Calculated properties

Crystal	Space group	System	Theory	Remark	Result
monoclinic Ga₂MgS₂Se₂	C2	-	PBEsol	-	volume per atom 23 A^3/atom
H4CoO2BrCl	Cm	spins alternating (010) planes	PBE	-	volume per atom 14 A^3/atom
trigonal AlGaCu₂O₄	P3̄m1	under uniaxial strain of +2% in the [0001] direction	revPBE+D3(BJ)	-	CBM effective mass 0.52 m0
rhombohedral bismuth ferrite	R3c	-4.5% isotropic strain within the (0001) plane	SCAN	not the ground state	theoretical band gap 0.0 eV
monoclinic InBN₂	Cm	-	PBEsol	-	directionally averaged hole effective mass (harmonic mean) 0.366 m0
FeNi2O4	Fd-3m	-	PBE+U	-	largest local spin magnetic moment μ_spin 4.180 Bohr magnetons
V2GeSn	P3m1	-	PET-OMat-S (machine-learned potential)	-	c11 70.20 GPa; c12 103.7 GPa; c13 72.24 GPa; c33 240.5 GPa; c44 57.85 GPa
perovskite TaSrNO₂	-	(100) plane strained biaxially by +4.5%, remaining dimensions unchanged	PET-OMat-S (machine-learned potential)	-	total energy per atom referenced to zero strain 67.97 meV/atom; direction-averaged in-plane stress σip (positive for tension) 16.30 GPa